At the rev-vdW-DF2 level, h-BN (P6₃/mmc) (uniaxial [112̄0] strain of -1%) shows an energy relative to the unstrained structure of 2.416 meV per atom and a uniaxial stress (+ tensile, − compressive) of -8.516 GPa.